DFT results

Boltzmann equation in r²SCAN predicts that monoclinic Ba3Zn2P4 in C2/m, monoclinic (remark: without scattering by electrons) has a ratio of the best direction's lattice thermal conductivity to the worst's at 300 K by the Boltzmann equation in r2SCAN of 1.43, a lattice thermal conductivity in r2SCAN at 300 K in the worst direction of 1.72 W/(m K) and a mean lattice thermal conductivity at 300 K by the Boltzmann equation in r2SCAN of 2.06 W/(m K).
Boltzmann equation in r²SCAN predicts that trigonal LaCrTeO6 in P-31c, trigonal (remark: without scattering by spins) has a ratio of the best direction's lattice thermal conductivity to the worst's at 300 K by the Boltzmann equation in r2SCAN of 1.38, a lattice thermal conductivity in r2SCAN at 300 K in the worst direction of 6.16 W/(m K) and a mean lattice thermal conductivity at 300 K by the Boltzmann equation in r2SCAN of 7.74 W/(m K).
Boltzmann equation in r²SCAN gives monoclinic Cu2ZnSiSe3S in Cm, monoclinic a ratio of the best direction's lattice thermal conductivity to the worst's at 300 K by the Boltzmann equation in r2SCAN of 1.04, a lattice thermal conductivity in its worst direction at 300 K by the Boltzmann equation in r2SCAN of 5.25 W/(m K), a mean width of the phonons, as a share of their frequency, in r2SCAN at 300 K of 2.4 % and a mean lattice thermal conductivity at 300 K by the Boltzmann equation in r2SCAN of 5.32 W/(m K).
Boltzmann equation in r²SCAN gives AgZnMn4Se8 in F-43m (remark: without scattering by electrons or spins; metallic, and in good metals electrons carry most of the heat; the lattice part leaves out scattering by electrons, so may be too high) a ratio of the best direction's lattice thermal conductivity to the worst's at 300 K by the Boltzmann equation in r2SCAN of 1.00, a lattice thermal conductivity in its worst direction at 300 K by the Boltzmann equation in r2SCAN of 2.31 W/(m K) and a mean lattice thermal conductivity at 300 K by the Boltzmann equation in r2SCAN of 2.31 W/(m K).
Boltzmann equation in r²SCAN predicts that Hg2GeSiAs4 in I-4 (remark: without scattering by electrons) has a ratio of the best direction's lattice thermal conductivity to the worst's at 300 K by the Boltzmann equation in r2SCAN of 1.17, a lattice thermal conductivity in its worst direction at 300 K by the Boltzmann equation in r2SCAN of 0.99 W/(m K) and a mean lattice thermal conductivity in r2SCAN at 300 K of 1.1 W/(m K).
Boltzmann equation in r²SCAN+rVV10 predicts that rhombohedral Y2CS in R-3m, rhombohedral (remark: without scattering by electrons) has a ratio of the best direction's lattice thermal conductivity to the worst's at 300 K by the Boltzmann equation in r2SCAN of 1.31, a lattice thermal conductivity in its worst direction at 300 K by the Boltzmann equation in r2SCAN of 11.48 W/(m K) and a mean lattice thermal conductivity at 300 K by the Boltzmann equation in r2SCAN of 13.84 W/(m K).
Experimentally, CdSnAs2 (I-42d) has a thermal conductivity of 4 W/(m K) (298 K). Boltzmann equation in r²SCAN+rVV10 predicts that chalcopyrite CdSnAs2 in I-42d (remark: without scattering by electrons) has a ratio of the best direction's lattice thermal conductivity to the worst's at 300 K by the Boltzmann equation in r2SCAN of 1.00, a lattice thermal conductivity in its worst direction at 300 K by the Boltzmann equation in r2SCAN of 7.96 W/(m K) and a mean lattice thermal conductivity in r2SCAN with dispersion forces at 300 K of 8 W/(m K).
Boltzmann equation in r²SCAN predicts that tetragonal BeZnPb2As4 in I-4, tetragonal (remark: without scattering by electrons) has a ratio of the best direction's lattice thermal conductivity to the worst's at 300 K by the Boltzmann equation in r2SCAN of 1.18, a lattice thermal conductivity in its worst direction at 300 K by the Boltzmann equation in r2SCAN of 8.71 W/(m K) and a mean lattice thermal conductivity at 300 K by the Boltzmann equation in r2SCAN of 9.75 W/(m K).
Boltzmann equation in r²SCAN+rVV10 predicts that CuSn2As3 in Cc (remark: without scattering by electrons; metallic, and in good metals electrons carry most of the heat; the lattice part leaves out scattering by electrons, so may be too high) has a ratio of the best direction's lattice thermal conductivity to the worst's at 300 K by the Boltzmann equation in r2SCAN of 1.08, a lattice thermal conductivity in its worst direction at 300 K by the Boltzmann equation in r2SCAN of 11.50 W/(m K) and a mean lattice thermal conductivity at 300 K by the Boltzmann equation in r2SCAN of 11.98 W/(m K).
Boltzmann equation in r²SCAN gives FeSi-type RuGe a ratio of the best direction's lattice thermal conductivity to the worst's at 300 K by the Boltzmann equation in r2SCAN of 1.00, a lattice thermal conductivity in its worst direction at 300 K by the Boltzmann equation in r2SCAN of 8.95 W/(m K), a mean width of the phonons, as a share of their frequency, in r2SCAN at 300 K of 0.7 % and a mean lattice thermal conductivity at 300 K by the Boltzmann equation in r2SCAN of 8.95 W/(m K).
Experimentally, Cu3SbTe4 (phase not stated) has a thermal conductivity of 5 W/(m K) (300 K). Boltzmann equation in r²SCAN gives tetragonal Cu3SbTe4 in I-42m, tetragonal (remark: without scattering by electrons; metallic, and in good metals electrons carry most of the heat; the lattice part leaves out scattering by electrons, so may be too high) a ratio of the best direction's lattice thermal conductivity to the worst's at 300 K by the Boltzmann equation in r2SCAN of 1.24, a lattice thermal conductivity in its worst direction at 300 K by the Boltzmann equation in r2SCAN of 5.13 W/(m K) and a mean lattice thermal conductivity in r2SCAN at 300 K of 5.93 W/(m K).
Boltzmann equation in r²SCAN predicts that rhombohedral PdTiF6 in R-3, rhombohedral (remark: without scattering by spins) has a ratio of the best direction's lattice thermal conductivity to the worst's at 300 K by the Boltzmann equation in r2SCAN of 1.39, a lattice thermal conductivity in its worst direction at 300 K by the Boltzmann equation in r2SCAN of 4.22 W/(m K) and a mean lattice thermal conductivity in r2SCAN at 300 K of 4.78 W/(m K).